DFT results

Crystal  Space group  Method  Elastic stiffness C11 [GPa]  Elastic stiffness C12 [GPa]  Elastic stiffness C13 [GPa]  Elastic stiffness C22 [GPa]  Elastic stiffness C23 [GPa]  Elastic stiffness C33 [GPa]
LaSc3Au2  #26  r2SCAN meta-GGA  123  62.4  50.4  102  60.3  82.3
ZrSnS4  #12  r2SCAN+rVV10  33.4  16.5  24.8  142  24.7  82.1